Simulation summary

AgAuSe (space group Fddd) (on the lattice of AgAuTe) was studied in DFT-PBEsol, where its density of electronic states g(E) within roughly 0.4 eV on either side of the Fermi level equals 0.054 states/eV per atom.
GeSi2C2Sn (space group P3m1) was studied in DFT-r2SCAN, where its density of electronic states g(E) within roughly 0.4 eV on either side of the Fermi level equals 0.095 states/eV per atom.
Within DFT (LDA), AuCu3Sn4 (space group C2) (+1% biaxial strain in the (001) plane) is found to have a density of electronic states g(E) within roughly 0.4 eV on either side of the Fermi level of 0.317 states/eV per atom, an E_strain of 1.792 meV atom⁻¹ and an average in-plane stress (tensile positive) of 1.413 GPa.
TaVSe5 (space group Pmma) was studied in DFT (LDA), where its density of electronic states g(E) within roughly 0.4 eV on either side of the Fermi level equals 0.667 states/eV per atom, its DOS spin polarization near EF equals 19.46 % and its largest local spin magnetic moment μ_spin equals 0.819 μ_B.
Within r2SCAN+rVV10, Mn3Fe8Co (space group R32) (-2.25% uniaxial strain along [1-100]) is found to have a density of electronic states g(E) within roughly 0.4 eV on either side of the Fermi level of 1.215 states/eV per atom.
Within revPBE, Hf3Nb3Al2C4 (space group P-3m1) (+0.75% uniaxial strain along [0001]) is found to have a density of electronic states g(E) within roughly 0.4 eV on either side of the Fermi level of 0.314 states/eV per atom.
Within r2SCAN+rVV10, MoReS2Te2 (space group Pm) (at 8 GPa) (remark: doubtful: the average over energy may be far from the value at the Fermi level itself, and can even change the other way) is found to have a density of electronic states g(E) within roughly 0.4 eV on either side of the Fermi level of 0.214 states/eV per atom.
platinum(IV) selenide (space group Pa-3) was studied in r2SCAN+rVV10, where its density of electronic states g(E) within roughly 0.4 eV on either side of the Fermi level equals 0.596 states/eV per atom.